Compound; Space group; System; Theory; Remark; Result; lab value
Ga₂CS(112̄0) surface; R3m; 10.5 Å thick layer; HSE06 hybrid DFT; -; calculated electronic band gap 1.87 eV; -
CsRbKScH6; F-43m; -; MACE-MPA-0 (machine-learned potential); -; "VRH shear modulus G 12.16 GPa; Young's modulus E in the Hill approximation 29.63 GPa; highest Gamma-point phonon wavenumber of the calculated cell 1291 cm⁻¹"; -
FePd(101̄0) surface; P6₃/mmc; 4.6 Å thick layer; GGA-PBEsol; -; specific surface energy 1.75 J/m^2; -
ZnF₂; -; slab model of the (001) surface, t ≈ 8 Å, outermost Zn atoms replaced with Hg; HSE06@PBE; -; electron affinity (EA) 4.04 eV; -
RuO₂; P4₂/mnm; -; GGA-PBE; -; N(E) within ~0.4 eV of EF 0.643 states/eV per atom; -
Cu₂TlTe₂; I4/mmm; neutral Cu antisite on the Tl site, 25-atom supercell; rSCAN; -; N(E) within ~0.4 eV of EF 0.354 states/eV per atom; -
Zn5S3Te2; C2; neutral Te vacancy, 40-atom cell, from the pure elements; PET-OMAD-S+D3(BJ) (machine-learned potential); -; E_f 3.04 eV; -
Y₃Sc₄N₇; R3m; Pb on the Sc site (site 2 of 4), 1 out of 12; r²SCAN+rVV10; doubtful: the moment doesn't fit the electron count, so bands are partly filled on this k-mesh; "net magnetic moment of the simulation cell (spin only) 0.625 μB; largest atomic spin magnetic moment 0.095 μB"; -
In₄GaAs₅(100) surface; Imm2; 8.6 Å thick layer; PBEsol+D3; doubtful: it includes the strain energy of another functional's geometry; specific surface energy 0.72 J/m^2; -
Cu2ZnSnS4; I-4; Mn substituting for Cu (site 2 of 2), under -0.8% of biaxial strain in the (001) plane, 25% Mn; GGA-PBE; doubtful: the moment doesn't fit the electron count, so bands are partly filled on this k-mesh; "net magnetic moment of the simulation cell (spin only) 4.173 μB; largest atomic spin magnetic moment 4.118 μB"; -
C49 HfSi2; Cmcm; neutral Hf-on-Si antisite (next to 6 Hf and 2 Si), 30-atom cell; TPSS; -; N(E) within ~0.4 eV of EF 0.273 states/eV per atom; -
SnSiGe₂; P4̄m2; -; r2SCAN meta-GGA; -; ΔH_mix relative to SiGe (F4̄3m) and SnGe (F4̄3m) 49.29 meV atom⁻¹; -
Hf₂CoNi₃Si₄; C222; -; DFT-LDA; -; total magnetic moment per atom 0.06 μ_B/atom; -
CdZnS₂; R3m; -; DFT-LDA; -; "calculated widest band gap in the vicinity of the Fermi level 1.013 eV; calculated energy gap between occupied and unoccupied states 1.013 eV"; -
Hf₄PtCd(100) surface; C2/m; 22.6 Å thick layer; GGA-PBEsol; -; "mean nearest-neighbour distance 2.873 Å; height difference between the highest and lowest nuclei in the film 20.44 Å; shortest nearest-neighbor distance 2.737 Å"; -
CuZnS₂; P3m1; -; PET-MAD-S 1.6 (machine-learned potential); -; average volume per atom 18.4 Å³ per atom; -
TiN(110) surface; -; 7.5 Å thick layer; GGA-PBE; -; specific surface energy 2.68 J/m^2; -
Hf₂Pd; I4/mmm; -; r2SCAN meta-GGA; -; "unit-cell edge length a 3.263 Å; cell length c 10.80 Å"; a = 3.251, c = 11.061 Å (C11b)
Ga₂AlAs₃(010) surface; Imm2; 18.3 Å thick layer; DFT-LDA; doubtful: it includes the strain energy of another functional's geometry; specific surface energy 0.77 J/m^2; -
Sn₂SiGe₇; Cm; neutral missing Ge atom (site 7 of 7), 30-atom supercell; DFT-LDA; -; N(E) within ~0.4 eV of EF 0.240 states/eV per atom; -
ZnSnTe₃(112̄0) surface; R3m; 4.2 Å thick layer; GGA-PBEsol; -; specific surface energy 0.14 J/m^2; -
SiSSe; P3m1; -; r²SCAN+rVV10; -; average volume per atom 19.9 Å³ per atom; -
AlN(101̄0) surface; -; 10.8 Å thick layer; GGA-PBE; doubtful: it includes the strain energy of another functional's geometry; specific surface energy 2.29 J/m^2; -
B2 MgSc; -; Pb on the Mg site, 1 out of 16; r²SCAN+SOC; doubtful: it includes the strain energy of another functional's geometry; substitution energy E_sub -1.32 eV; -